Calculated properties

Formula	System	Method	Remark	Result
aluminum nitride AlN	defect pair of Li on the Al site and a N vacancy, charge +2, spin 1/2, about Cs symmetry, nucleus: Al with 4 N at 1.89 to 1.90 Å, 2.87 Å from the atom with the most spin	r2SCAN on HSE06 geometries	-	quadrupole coupling constant CQ(²⁷Al) 1.36 MHz; spin-up minus spin-down electron count in the atom's Voronoi cell -0.004 electrons
monoclinic ZrO2	defect pair of Ga on the Zr site and an O vacancy, charge -2, spin 1/2, on the O site with 3 Zr at a mean 2.09 Å, about C1 symmetry, nucleus: Zr with 7 O at 2.05 to 2.28 Å, 3.38 Å from the atom with the most spin	DD-PBE0 on HSE06 geometries	hardly checked against measurements for such a metal; the orbital term is left out, and may be large; the isotropic part lacks core polarization	⁹¹Zr anisotropic hyperfine coupling constant b (A∥ = a + 2b) -1.53 MHz